First-principles data

* low-density amorphous InGaZnO<sub>4</sub> (5.24 g/cm³), Ga atom (bonded to 4 O; 3.19 Å from the defect) at an O vacancy (charge +2; the missing O was bonded to 2 In and 1 Ga; nearest metals In at 2.4 Å, Ga at 2.5 Å, In at 2.6 Å, Ga at 3.2 Å and In at 3.4 Å): DFT (r2SCAN) (remark: such values missed their lab check; a learned potential made the glass) C_Q(⁷¹Ga) -22.4 MHz, η<sub>Q</sub> 0.65